DFT results

Calculations on CdZnGe2As4 (I-4, tetragonal) (non-spin-polarized) with HSE06 yield a formation energy of -0.17 eV per atom.